Simulation summary

crystal, space group, system, method, electron work function [eV], experimental value
Ir2P, Fm-3m, "(111) surface, 16.1 Å film", DFT-PBE, 5.0, -
CuAl, #187, "(11-20) facet, film 7.0 angstroms in thickness", DFT-PBEsol, 4.2, -
SbNbS4, #10, "two-dimensional crystal, 2-layer-thick film", PBE+D3(BJ), 5.6, -
PtPd2Hg, C2/m, "(010) surface, 5.8 Å film", DFT-PBE, 4.8, -
monoclinic Nb6C5, -, "(110) facet, film 9.0 angstroms in thickness", DFT-PBEsol, 3.4, -
W4Ti, #12, "(100) facet, film 12.8 angstroms in thickness", DFT-PBEsol, 4.5, -
Rb2SbCl6, #225, "(111) facet, film 5.8 angstroms in thickness", optB88-vdW, 5.5, -
C49 TiSi2, Cmcm, "(001) surface, 7.1 Å film", DFT-PBEsol, 4.5, TiSi2 (Fddd): work function 3.95 eV